1. bare a-InGaZnO₄ surface, reacted H2O2 (split into HO2 (on Zn) and H (on O)), areal coverage of 0.86 per square nanometer: r2SCAN on r2SCAN+rVV10 geometries (remark: one small patch, and a learned potential made the glass; other products may be lower) shift of the vacuum level by the adsorbate (relative to the adsorbate-free surface) -0.64 eV